When the carbon–carbon complex (C(i)–C(i)) in C (#227) (charge -1, spin 1/2, about C1 symmetry, nucleus: C with 4 C at 1.50 to 1.55 Å, 2.54 Å from the atom with the most spin) is calculated with r2SCAN on HSE06 geometries, the local spin population from Voronoi analysis is 0.023 electrons.